First-principles data

At the HSE06 on r²SCAN geometries level, a Zn atom (bonded to 4 O at 1.94 to 2.02 Å) in low-density non-crystalline InGaZnO4 (mass density 5.53 g/cm³) (pristine, quenched model 4) (remark: such values missed their lab check; a learned potential made the glass) shows a zinc-67 quadrupolar coupling C_Q of 19.5 MHz.